With r2SCAN, we obtain for V2PdC (space group R-3m) a Drude plasma energy ħΩ_p of 5.25 eV, a root mean square (RMS) electron velocity on the Fermi surface of 4.29 ×10⁵ m/s, a ρ0λ product of 8.01 ×10⁻¹⁶ Ω m², a smallest intraband plasma frequency of 3.42 eV, a maximum plasma energy ħω_p of 5.96 eV and a product of resistivity and electron mean free path along the most favourable axis of 6.28 ×10⁻¹⁶ Ω m².
With r2SCAN, we obtain for InGa7N8 (space group Cm, monoclinic) a hole effective mass along b of 1.4 m0, a mh* (2° from c*) of 1.5 m0 and a mh at 2° to [100] of 2.0 m0.
Calculations on Ag8Zn4Bi (space group I4/mmm, tetragonal) with r2SCAN yield a Fermi-level DOS projected onto Ag 4d orbitals (per eV per Ag atom) of 0.039, a Fermi-level DOS projected onto Zn 3d orbitals (per eV per Zn atom) of 0.005, a Fermi-level DOS projected onto Bi 6s orbitals (per eV per Bi atom) of 0.025 and a Fermi-level DOS projected onto Bi 6p orbitals (per eV per Bi atom) of 0.68.
With r2SCAN+U, we obtain for TlAgPuBr5 (space group C2/c) an electric field gradient Vzz at Tl of 12.2 ×10²¹ V/m², a Tl-site field-gradient asymmetry parameter of 0.82, an electric field gradient Vzz at Ag of -2.82 ×10²¹ V/m² and an Ag-site field-gradient asymmetry parameter of 0.70.